First-principles data

Within r2SCAN meta-GGA, CaAl2O4 (P21) is found to have an electronic dielectric constant of 2.77, an ionic dielectric constant ε_ion of 5.97, a refraction index of 1.67, a birefringence magnitude of 0.014, a normal-incidence reflectance below the band gap of 0.062 and an electronic polarizability of 7.92 Å³ per formula unit. In the lab, CaAl2O4 (P21/c) shows a refractive index of 1.643 (at 589 nm) and a size of the birefringence of 0.02 (single crystal, at 589 nm).

Ba2AgTeO6 (I4/m) was studied in r²SCAN and HSE06, where its electronic dielectric constant equals 5.38, its ionic dielectric constant ε_ion equals 12.5, its refraction index equals 2.32, its birefringence magnitude equals 0.416, its normal-incidence reflectance below the band gap equals 0.158 and its electronic polarizability equals 20.9 Å³ per formula unit.

CdZn2Se3 (Cc) was studied in r²SCAN and r²SCAN+rVV10, where its electronic dielectric constant equals 6.47, its ionic dielectric constant ε_ion equals 3.16, its refraction index equals 2.54, its birefringence magnitude equals 0.015, its normal-incidence reflectance below the band gap equals 0.190 and its electronic polarizability equals 22.4 Å³ per formula unit.

Within r2SCAN meta-GGA, Y3AlO6 (Cmc2_1) is found to have an electronic dielectric constant of 3.68, an ionic dielectric constant ε_ion of 9.55, a refraction index of 1.92, a birefringence magnitude of 0.021, a normal-incidence reflectance below the band gap of 0.099 and an electronic polarizability of 14.7 Å³ per formula unit.